DFT results

formula & symmetry & system & method & remark & result \\
\hline
tetragonal WCo$_2$Ni & #123 & +2.4% [001] uniaxial strain & BLYP & - & Fermi velocity averaged over the Fermi surface 2.430 10⁵ m/s \\
rhombohedral Sr$_2$CoGe & #160 & - & HSE06 & doubtful & Fermi velocity averaged over the Fermi surface 3.770 10⁵ m/s \\
tetragonal Pd$_2$CuIn & #123 & - & LDA & doubtful & Fermi velocity averaged over the Fermi surface 6.023 10⁵ m/s \\
cubic TiTaNbCo & #216 & - & TM & doubtful & Fermi velocity averaged over the Fermi surface 2.482 10⁵ m/s \\
cubic ZrAu$_2$Al & #225 & - & LDA & doubtful & Fermi velocity averaged over the Fermi surface 6.689 10⁵ m/s \\
BaSrIrMg & R3m & - & OFR2 & doubtful & Fermi velocity averaged over the Fermi surface 3.301 10⁵ m/s \\
RuIr & P-3m1 & - & PBEsol & - & Fermi velocity averaged over the Fermi surface 5.232 10⁵ m/s \\
B2 LaP & - & - & SCAN & doubtful & Fermi velocity averaged over the Fermi surface 3.936 10⁵ m/s \\
tetragonal Nb$_2$MoRu & #123 & - & r²SCAN+rVV10 & doubtful & Fermi velocity averaged over the Fermi surface 4.181 10⁵ m/s \\
rhombohedral Hf$_2$InN & #166 & +1% [11$\bar{2}$0] uniaxial strain & MS1 & doubtful & Fermi velocity averaged over the Fermi surface 4.629 10⁵ m/s \\
hexagonal InBi & #187 & - & r2SCAN & - & Fermi velocity averaged over the Fermi surface 9.936 10⁵ m/s \\
trigonal Ag$_2$AuSn & #156 & - & LAK & doubtful & Fermi velocity averaged over the Fermi surface 10.93 10⁵ m/s \\
B2 MnPd & #221 & -2% equibiaxial strain in (111) & MS1 & not the ground state; doubtful & Fermi velocity averaged over the Fermi surface 5.533 10⁵ m/s \\
Heusler FeCo$_2$Ge & - & +2% equibiaxial strain in (001) & PBEsol & - & Fermi velocity averaged over the Fermi surface 2.105 10⁵ m/s; spin polarization near the Fermi level -66.90 %; largest local spin magnetic moment μ$_{spin}$ 2.759 μ_B; strain energy 5.465 meV atom⁻¹; average in-plane stress (tensile positive) 3.969 GPa \\
gamma-CuTi-type TiAg & - & +1.6% [110] uniaxial strain & r2SCAN & doubtful & Fermi velocity averaged over the Fermi surface 4.198 10⁵ m/s \\
tetragonal TaMnAl$_2$ & #123 & using the VMnAl$_2$ cell parameters & r2SCAN & doubtful & Fermi velocity averaged over the Fermi surface 4.710 10⁵ m/s; Voigt–Reuss–Hill shear modulus 96.16 GPa; Young's modulus (Voigt–Reuss–Hill average) 245.6 GPa; C$_{11}$ 440.3 GPa; C$_{12}$ 52.35 GPa; C$_{13}$ 120.8 GPa \\
tetragonal ordered EuS$_{0.5}$Te$_{0.5}$ & #123 & +3% [100] uniaxial strain & r2SCAN & - & Fermi velocity averaged over the Fermi surface 0.411 10⁵ m/s; spin polarization near the Fermi level 99.36 %; largest local spin magnetic moment μ$_{spin}$ 6.556 μ_B; strain energy 5.157 meV atom⁻¹; tension-positive uniaxial stress 1.886 GPa \\
AgCuAuSn & Pmmm & - & LDA & doubtful & Fermi velocity averaged over the Fermi surface 10.94 10⁵ m/s \\
cubic V$_2$MoFe & #225 & - & OFR2 & doubtful & Fermi velocity averaged over the Fermi surface 2.545 10⁵ m/s \\
cubic Sn$_3$Ga & #221 & - & AM05 & doubtful & Fermi velocity averaged over the Fermi surface 9.339 10⁵ m/s \\
cubic AuAg & #221 & - & HSE03 & doubtful & Fermi velocity averaged over the Fermi surface 14.62 10⁵ m/s \\
tetragonal CoAg$_2$Cu & #123 & - & BEEF-vdW & doubtful & Fermi velocity averaged over the Fermi surface 3.308 10⁵ m/s; spin polarization near the Fermi level -64.90 % \\
cubic Ti$_3$Sn & #221 & -0.8% equibiaxial strain in (001) & vdW-DF2 & doubtful & Fermi velocity averaged over the Fermi surface 1.679 10⁵ m/s \\
tetragonal CaIn$_2$Sb & #123 & - & HSE06 & doubtful & Fermi velocity averaged over the Fermi surface 7.589 10⁵ m/s \\
YbIn & Pm-3m & - & HSE06 & - & Fermi velocity averaged over the Fermi surface 9.622 10⁵ m/s \\
tetragonal V$_2$PdLi & #123 & - & HSEsol & doubtful & Fermi velocity averaged over the Fermi surface 4.597 10⁵ m/s \\
cubic TaW$_2$Cu & #225 & - & r2SCAN & - & Fermi velocity averaged over the Fermi surface 2.461 10⁵ m/s \\
rhombohedral TiSe$_2$ & #166 & +2.4% equibiaxial strain in (0001) & rev-vdW-DF2 & - & Fermi velocity averaged over the Fermi surface 3.362 10⁵ m/s; strain energy 8.534 meV atom⁻¹; average in-plane stress (tensile positive) 2.598 GPa \\
rhombohedral LiZnIn$_2$ & #166 & - & LDA & doubtful & Fermi velocity averaged over the Fermi surface 8.613 10⁵ m/s \\
hexagonal HfN & #194 & -1.5% [0001] uniaxial strain & HISS & doubtful & Fermi velocity averaged over the Fermi surface 8.757 10⁵ m/s \\
tetragonal AgCu & #123 & -1% [100] uniaxial strain & r2SCAN & doubtful & Fermi velocity averaged over the Fermi surface 12.30 10⁵ m/s \\
MgAu2Al & Fm-3m & - & PBEsol & doubtful & Fermi velocity averaged over the Fermi surface 13.37 10⁵ m/s \\